Calculated properties

Task: estimate the HISS result for a Si dangling bond (backed by three Si) near the interface of HfO2 on Si(001) (0.7 Å into the Si from interface 2, the lower (001) face of Si against HfO2, total charge +1, reaction: Si-H + H on an anion → bare Si + H2) (remark: one path at one site in one model; may include a change elsewhere in the stack; the same calculation in HSE06 missed its lab check).
Answer: energy of the initial state relative to the neutral dangling bond alone, H2 in the gas and a hole at the valence edge of Si -2.07 eV, energy of the transition state relative to the neutral dangling bond alone, H2 in the gas and a hole at the valence edge of Si 0.02 eV and energy of the final state relative to the neutral dangling bond alone, H2 in the gas and a hole at the valence edge of Si -0.12 eV